Simulation summary

compound & symmetry & theory & theoretical electronic band gap [eV] \\
\hline
TaMoIr4Co2 & Pm & BLYP & 0.00 \\